Simulation summary

NH2 adsorbed on Ru(0001) precovered with 7.9 O per nm², 1.02 nm² cell / optB88-vdW//rev-vdW-DF2 (remark: the same calculation in rev-vdW-DF2 missed its lab check on clean surfaces) / formation energy (against NH3(g) and H2(g)): -0.43 eV / change in adsorption energy from the clean surface (positive if weaker): 0.30 eV
CH2CCH/Mo(111) adsorption system / r2SCAN+rVV10//rev-vdW-DF2 (remark: the same calculation in rev-vdW-DF2 missed its lab check) / formation energy (against CH4(g) and H2(g)): 2.07 eV
Cl_i in low-density a-InGaZnO4 (ρ = 4.75 g/cm³), at a site where it rests at charge -1 as a chloride ion, with Cl bonded to In at 2.47 Å, Zn at 2.80 Å, Fermi level at the conduction band minimum, against ½Cl2 / HISS (remark: a learned potential made the glass; not checked against measurements; one site in one model) / formation energy (charge -1): -2.35 eV
Si2/Rh(211) adsorption system / r2SCAN+rVV10//rev-vdW-DF2 (remark: the same calculation in rev-vdW-DF2 missed its lab check; an adsorbate's atoms are at most weakly bonded to each other; the slab's lower magnetic state isn't used) / formation energy (against SiH4(g) and H2(g)): -4.93 eV